- Mn3ReO6 (P21/c, #14): DFT (PBEsol) (remark: not the ground state; doubtful) E_form -1.44 eV atom⁻¹
- NbPtS2TeSe (P1, #1): PET-OMAD-S (machine-learned potential) (remark: doubtful: it includes the strain energy of another functional's geometry) E_form -0.59 eV atom⁻¹